First-principles data

Task: estimate the LAK on r²SCAN geometries result for an O atom (bonded to 3 In at 2.05 to 2.10 Å) in amorphous In-Ga mixed oxide with a molar In-to-Ga ratio of 2:1 (defect-free, quenched sample 2) (remark: such values missed their lab check; a learned potential made the glass).
Answer: quadrupole coupling C_Q of ¹⁷O 4.92 MHz

Task: estimate the RPBE//r²SCAN+rVV10 result for a full inhibitor layer of imidazole (bound by imidazole → C3H3N2* + ½ H2) on bare TiN(100) slab (1.78 nm² cell, 3.9 molecules per nm²) (remark: r2SCAN+rVV10 missed its lab check on layers' densities and losses).
Answer: mean reaction energy per molecule 0.20 eV and reaction energy of putting back the most weakly held molecule 0.63 eV

Q: What does HSE06 on r²SCAN geometries give for a Zn atom (bonded to 4 O; 2.44 Å from the defect) at interstitial H (charge +1; as a hydroxyl; nearest metals Zn at 2.4 Å, Zn at 2.5 Å, Zn at 2.7 Å, In at 3.1 Å and Ga at 3.4 Å) in low-density amorphous InGaZnO4 (5.53 g/cm³) (remark: such values missed their lab check; a learned potential made the glass; includes a lasting rearrangement of the glass)?
A: The quadrupole coupling C_Q of ⁶⁷Zn is -44.3 MHz.

Task: estimate the rev-vdW-DF2 result for an adlayer of TiCp on Si-terminated C54-TiSi2(111) (1.82 nm² cell).
Answer: work function (0.6 per nm²) 4.40 eV, mean Bader charge per adsorbate (0.6 per nm²) 0.81 e, work function (1.1 per nm²) 4.25 eV, mean Bader charge per adsorbate (1.1 per nm²) 0.79 e, work function (1.7 per nm²) 4.16 eV and mean Bader charge per adsorbate (1.7 per nm²) 0.77 e

Q: What does r²SCAN + T-matrix and Boltzmann transport give for an As_{Ga} center in gallium phosphide (neutral, 1e20 defects/cm³) (remark: this method missed its lab check)?
A: The reduction of the lattice thermal conductivity at 300 K is 74 % and the added thermal resistivity at 300 K is 27 m K/kW.

Q: What does r²SCAN give for an excess hydrogen atom in a-Ir45Ta55 (in one cell, at the most stable site, with nearby atoms Ta 1.90, Ta 1.96, Ta 2.09, Ta 2.11 Å away) (remark: a learned potential made the glass)?
A: The Bader charge of H is -0.61 e, the rough partial volume of H is 1.4 Å³ and the largest displacement of a host atom (one of Ir) is 0.12 Å.

Task: estimate the r²SCAN result for an extra O atom in amorphous Ta36Si14N50 (mean over cells, without zero-point energy) (remark: not checked against measurements; one hop may have a higher saddle; the chain of hops may not join up in DFT; the glass itself settled at a site, which makes this unsure; a cell of the glass isn't fully settled; leaves out a cell with no converged saddle; for H in metallic glasses such barriers are mostly above the measured ones; a learned potential made the glass).
Answer: activation energy of diffusion 2.66 eV

Task: estimate the PBEsol + Landauer transport result for the bcc Mo(110) / Al-terminated Cmmm Al2Ti(001) junction (listed from the bottom up, matched at 14:4 surface cells, strained by up to 2.4%, each crystal's close-packed rows turned from the last one's by 5°) (remark: the same calculation in r2SCAN missed its lab check on sharp joins of pure metals; an idealized interface).
Answer: specific resistance 3.67 fΩ m², mean electron reflection probability (incident from the lower Mo) 85.2 %, mean electron reflection probability (incident from the upper Al2Ti) 46.7 % and Landauer conductance per area 0.1794 ×10¹⁵ S/m²

Task: estimate the PBEsol + defect scattering theory result for a C_{i} center in rhodium silicide (space group P213) (remark: not checked against measurements; only the initial slope, as a whole at.% may add far less; may not be converged with the cell's size).
Answer: residual resistivity in the dilute limit 253 μΩ cm per at.%

Q: What does B3LYP-D4/C-PCM give for the transition state in the aqueous oxidation of the Ge-Ge bond of GeH2(GeH3)-GeH3 (a cluster model of germanium) by H2O2 with NH3 (3 further explicit waters, etchant at 1 mol/L, its parts already together, one-step oxidation; at this point: 2 Ge-O bonds form, Ge-Ge breaks and O-O breaks)?
A: The Ge-Ge distance (bond to the leaving group) is 2.584 Å, the magnitude of the imaginary frequency is 525 cm-1, the Ge-O distance (forming bond) is 2.353 Å and the angle between the forming bond and the bond to the leaving group is 51 degrees.

Q: What does PBEsol + a Boltzmann size-effect model give for L12 TaIr3 (space group Pm-3m) (averaged over orientations, single crystal with fully diffuse surfaces) (remark: not checked against measurements; its bulk resistivity comes from a calculation that missed its lab check)?
A: The square-wire resistivity at 295 K (5 nm wide) is 33.3 μΩ cm, the square-wire resistivity at 295 K (10 nm wide) is 20.8 μΩ cm, the square-wire resistivity at 295 K (20 nm wide) is 14.4 μΩ cm and the square-wire resistivity at 295 K (50 nm wide) is 10.4 μΩ cm.

Q: What does scalar-relativistic MP2 give for the Ba–Au pair (neutral atoms, isolated) (lowest electronic state found, relative to the separate atoms) (remark: not checked against measurements)?
A: The interaction energy (1 Å apart) is 356.3 eV, the interaction energy (1.1 Å apart) is 225.0 eV, the interaction energy (1.2 Å apart) is 143.5 eV, the interaction energy (1.3 Å apart) is 92.33 eV, the interaction energy (1.4 Å apart) is 59.70 eV and the interaction energy (1.5 Å apart) is 38.55 eV.